When a Cl atom (bonded to In; accepting an H bond from O) of intact adsorbed InCl3 on amorphous SiO2 with a surface OH density of 4.1 nm⁻² (adsorbed at an areal density of 0.69/nm²) is calculated with r2SCAN on r2SCAN+rVV10 geometries (remark: one small patch, and a learned potential made the glass; the surface is metastable, as it has a lower form), the Bader charge of Cl (ground state) is -0.62 e, the Bader charge of Cl (with the core hole, counting its charge) is 0.09 e and the adsorbate's gain of Bader electrons with the core hole (which overstates the charge transfer) is 0.10. We ran r2SCAN on an O atom (bonded to 2 In and 1 Zn; to 3 In and 2 Zn without the defect; 3.19 Å from the defect) at an O vacancy (charge +2; the missing O was bonded to 3 In and 1 Zn; nearest metals In at 1.8 Å, Zn at 2.2 Å, In at 2.4 Å, In at 2.6 Å and Zn at 3.3 Å) in amorphous InGaZnO4 (cooled at 270 K/ps) (remark: such values missed their lab check; a learned potential made the glass; includes a lasting rearrangement of the glass) and found that its quadrupole coupling C_Q of ¹⁷O is 3.35 MHz and its field-gradient asymmetry η is 0.27. We ran LDA on polar orthorhombic (Pca21) HfO2 with Al on 3.12% of the cation sites and Ta on 3.12% of the cation sites (relaxed lattice parameters and positions (zero stress), one Hf30AlTaO64 SQS, no configurational averaging) and found that its mean static permittivity (at fixed strain) is 21.5, its static permittivity along the long axis a (at fixed strain) is 19.1, its static permittivity along b (at fixed strain) is 23.8 and its static permittivity along the polar axis c (at fixed strain) is 21.6. We ran RPBE//rev-vdW-DF2 on AlHCp adsorbed on Al-terminated Al3Ti(110) (remark: the same calculation in rev-vdW-DF2 missed its lab check) and found that its formation energy (against Al(s), CH4(g) and H2(g)) is 5.98 eV. When gaseous Si(OH)(OtBu)3 (name: tris(tert-butoxy)(hydroxy)silane) is calculated with ωB97X-D3(BJ), the shortest Si-O distance (center to ligand) is 1.626 Å, the longest Si-O distance (center to ligand) is 1.645 Å, the smallest O-Si-O angle is 105 degrees and the largest O-Si-O angle is 115 degrees. We ran scalar-relativistic PBE0 on the isolated neutral Ba–Pb diatomic system (lowest state found, referenced to the free atoms) (remark: not checked against measurements; lacks spin-orbit coupling, which matters here) and found that its interaction energy (2 Å apart) is 8.633 eV, its interaction energy (2.2 Å apart) is 3.531 eV, its interaction energy (2.4 Å apart) is 1.095 eV, its interaction energy (2.6 Å apart) is -0.142 eV and its interaction energy (2.8 Å apart) is -0.874 eV. When an O vacancy near the interface of SiO2 on Si(001) (model 3) (2.7 Å into the amorphous SiO2 from interface 1, at a site bonded to 2 Si, Fermi level at the VBM of Si, against O2 molecules) is calculated with HISS (remark: one site in one model; not converged with the cell's size; not checked against measurements), the formation energy (charge +2) is 8.97 eV. We ran LDA on rescaled PBEsol geometries on the (100) facet of molybdenum (Mo) (Im-3m) (without surface reconstruction) (remark: not checked against measurements) and found that its work function is 4.21 eV. Measurements on the (100) surface of Mo (Im-3m) find a work function of 4.53 eV (bcc, single crystal, (100) face). We ran r2SCAN + defect scattering theory on scandium trialuminide (Al3Sc) (Pm-3m) (remark: not checked against measurements; this defect holds the excess only above a site fraction of about 1e-08 at 400 °C) and found that its residual resistivity per at.% of excess Sc (dilute limit, with Sc on Al's site as the compensating defect) is 14.7 μΩ cm. We ran LDA on barium-doped Hf0.5Zr0.5O2 in the polar Pca2_1 phase, Ba on 3.12% of cation sites with compensating V_O on 1.56% of O sites ((001) film, 0% biaxial strain, Zr16Hf15BaO63 SQS cell, single domain, axis 1 = long axis, axis 3 ∥ P (fluorite reference)) (remark: not checked against measurements) and found that its piezoelectric constant d33,f of a clamped film (along its normal) is -4.59 pm/V. We ran rev-vdW-DF2 on Ta(NH)Cl2* dissociation to Ta(NH)Cl* + Cl* over ε-TaN(10-11) with N termination (remark: this method puts whole depositions too far uphill) and found that its reaction energy (each species adsorbed separately) is -0.12 eV. When monoclinic (P21/c) ZrO2 with Ge on 6.25% of the cation sites, with the dopants filling adjacent cation planes in turn, normal to the polar phase's b axis (stress-free, Zr30Ge2O64 cell) is calculated with r2SCAN+rVV10 (remark: not checked against measurements), the mean optical permittivity is 4.82.